Simulation summary

PBEsol on r2SCAN+rVV10 geometries predicts that a shorted capacitor of wurtzite AlN (0001) between Ti-ended TiN(111) electrodes (8 cation planes thick, rock-salt TiN strained to fit the film, abrupt single-domain model, with 1/3 N added for each outermost cation at its top interface) (remark: not checked against measurements) has a change in mean electron barrier of both interfaces on polarization reversal (P_up − P_down) of -0.11 eV and a net energy change on reversing the polarization from down to up of -1.68 J m-2.